Computed values

Q: What does RPBE//r²SCAN+rVV10 give for the reaction O-Zr(MeCp)2(OMe)* + O3 → O-Zr(MeCp)(OMe)(MeCpO3)* (oxidant's insertion; following O-H* + Zr(MeCp)2Me(OMe) → O-Zr(MeCp)2(OMe)* + CH4; the grafted Zr is bonded to one O of the surface) on OH-terminated α-cristobalite SiO2(101), 4.9 single SiOH/nm² (1.63 nm² surface cell) (remark: not checked against measurements; one determinant describes ozone poorly)?
A: The highest minimum-to-saddle barrier is 0.24 eV, the ETS relative to separated reactants is 0.04 eV, the reverse activation energy, taken as the largest rise from a minimum to a saddle point is 0.39 eV and the overall energy barrier (largest rise from any state to a later one) is 0.24 eV.

Q: What does RPBE//r²SCAN+rVV10 give for the reaction NH3 → NH2* + H* (dissociative adsorption) on Ge(100)-p(2×2) with tilted dimers and no adsorbates (1.28 nm² surface cell) (remark: r2SCAN+rVV10 missed its lab check on barriers)?
A: The activation barrier from the adsorbed state is 1.29 eV, the ETS relative to separated reactants is 0.65 eV and the activation energy for the back reaction is 0.80 eV.